Calculated properties

Ba3O2Se [P-3m1] (on the lattice of Ba3O2S) was studied in DFT (r2SCAN), where its calculated smallest valence-to-conduction band gap at the same k-point equals 2.081 eV.
Within DFT (PBEsol), ordered Ge$_{0.375}$Si$_{0.625}$ [I$\bar{4}$2m, #121] is found to have a cell volume per atom of 21 A^3/atom.